First-principles data

β-gallium(III) oxide, Rh incorporated on the Ga sublattice, oct. Ga site, charge state 0 by PBEsol → Rh self-force constant along the softest principal axis 31.5 eV/Å², intermediate principal value of the onsite force-constant tensor Φii of the rhodium atom 37.8 eV/Å², Rh self-force constant along the stiffest principal axis 39.2 eV/Å²
β-silicon nitride (No. 176), Rh incorporated on the Si sublattice, net charge +1 e by r²SCAN → Rh self-force constant along the softest principal axis 18.5 eV/Å², intermediate principal value of the onsite force-constant tensor Φii of the rhodium atom 31.5 eV/Å², Rh self-force constant along the stiffest principal axis 42.5 eV/Å²